{"formula": "Pd2Co2GeSi3", "sg": "Pm", "xc": "PET-OMat-S (machine-learned potential)", "ΔEf [eV/atom]": -0.47}
{"formula": "Ni4Ag5Sn3", "sg": "P3m1, no. 156", "xc": "DFT-PBEsol", "ΔEf [eV/atom]": 0.01}
{"formula": "VPt2Si3", "sg": "Pmc21, no. 26", "xc": "DFT-PBEsol", "remark": "doubtful: it includes the strain energy of another functional's geometry", "ΔEf [eV/atom]": -0.69}
{"formula": "defect chalcopyrite mercury thiogallate", "sg": "I-4, no. 82", "xc": "DFT-PBE", "ΔEf [eV/atom]": -0.56}
{"formula": "Hf8Al4CN3", "sg": "P-3m1, no. 164", "xc": "DFT-PBE", "remark": "doubtful: it includes the strain energy of another functional's geometry", "ΔEf [eV/atom]": -1.05}
{"formula": "PbCaHfZrO6", "sg": "F-43m", "xc": "MACE-MPA-0 (machine-learned potential)", "ΔEf [eV/atom]": -2.97}
{"formula": "TiP2S6", "sg": "Fdd2, no. 43", "xc": "DFT (LDA)", "remark": "doubtful: it includes the strain energy of another functional's geometry", "ΔEf [eV/atom]": -0.66}
{"formula": "ordered SnS0.5Se0.5", "sg": "Pmn21, no. 31", "xc": "DFT (LDA)", "remark": "doubtful: it includes the strain energy of another functional's geometry", "ΔEf [eV/atom]": -0.44}
{"formula": "PdNi3GeSi3", "sg": "Pm, no. 6", "xc": "DFT-r2SCAN", "remark": "doubtful: it includes the strain energy of another functional's geometry", "ΔEf [eV/atom]": -0.41}
{"formula": "Sn2Ge5C", "sg": "R3m, no. 160", "xc": "DFT (LDA)", "ΔEf [eV/atom]": 0.34}
{"formula": "BiVTe4", "sg": "P-6m2, no. 187", "xc": "DFT (LDA)", "remark": "doubtful: it includes the strain energy of another functional's geometry", "ΔEf [eV/atom]": -0.05}
{"formula": "Bi2Sb2S3Te3", "sg": "C2/m, no. 12", "xc": "PBE+D3(BJ)", "ΔEf [eV/atom]": -0.26}
{"formula": "SnWSe4", "sg": "P2/m, no. 10", "xc": "DFT (LDA)", "remark": "doubtful: it includes the strain energy of another functional's geometry", "ΔEf [eV/atom]": -0.28}
{"formula": "VO2", "sg": "I4/mmm", "expt.": "V2O4 (P21/c): formation enthalpy -342 kcal/mol, or -2.47 eV/atom (298 K)", "xc": "DFT (LDA)", "remark": "doubtful: it includes the strain energy of another functional's geometry", "ΔEf [eV/atom]": -2.55}
{"formula": "MgCuBiBr", "sg": "P4/mmm, no. 123", "xc": "PET-OMat-S (machine-learned potential)", "ΔEf [eV/atom]": -0.13}
{"formula": "LiAuSe2", "sg": "C2/c, no. 15", "xc": "PBE+D4", "ΔEf [eV/atom]": -0.37}